| Crystal | Case | Theory | Remark | 298 K reaction enthalpy [kJ mol⁻¹] |
|---|---|---|---|---|
| protolytic elimination of HF from MoOF4 + HCl to form MoOClF3 in the gas phase | - | r2SCAN-D4//ωB97X-D3(BJ) | the same calculation in ωB97M-V missed its lab check on transition metals' reaction enthalpies | 22.7 |
| gas-phase reaction WF6 + cyclo[OSiH2OSiH2OSiH2] → W(OSiH2OSiH2OSiH2F)F5 | second reactant: a molecular model of a siloxane ring of three Si; surface modeled: silica | r2SCAN-D4//ωB97X-D3(BJ) | not checked against measurements | -66.6 |